First-principles data

When an inhibitor layer of butylphosphonic acid (bound by BuPO3H2 + OH* → PC4H10O3* + H2O) on amorphous SiO2 film surface with an areal OH density of 4.1/nm² (1.45 nm² cell) is calculated with optB88-vdW//r2SCAN+rVV10 (remark: r2SCAN+rVV10 missed its lab check on layers' densities and losses; one patch of a glass that a learned potential made; the reference surface relaxed to a lower form; the slab has a lower form), the saturation coverage, until sites run out or further molecules gain over 0.6 eV less than the first is 3.4 molecules per nm². When the gas-phase dissociative electron attachment e⁻ + SH(NEt2) → SH + NEt2⁻ is calculated with PBE0-D3(BJ)//ωB97X-D3(BJ) (remark: not checked against measurements), the E_th (thermochemical, 0 K) is 1.83 eV. We ran HSE06 on an O vacancy near the interface of a-Al2O3 on In2O3(001) in the bixbyite (Ia-3) structure (7.3 Å into the bixbyite In2O3 from interface 1, at a site bonded to 4 In) (remark: one site in one model) and found that its net magnetic moment (spin only) in charge state +1 is 1 μB, its shortest In-In distance across the vacancy in charge state +1 is 3.52 Å and its Hirshfeld spin on the main spin-bearing atom, In, q = +1 is 0.16 μB. We ran r2SCAN + Boltzmann transport with a constant mean free path on Ta2AlC MAX phase (r2SCAN structure) (remark: this method missed its lab check; so anisotropic that a polycrystal's value can lie far from the mean) and found that its initial slope dρ_H/dB of the ordinary Hall resistivity for B ∥ a at 295 K (negative if electron-like) is -3.88 ×10⁻¹⁰ m³/C, its ordinary Hall coefficient R_0 in the low-field limit (T = 295 K, H ∥ c, negative for electrons) is -1.43 ×10⁻¹⁰ m³/C and its direction-averaged initial slope dρ_H/dB of the ordinary Hall resistivity at 295 K (negative if electron-like) is -3.06 ×10⁻¹⁰ m³/C.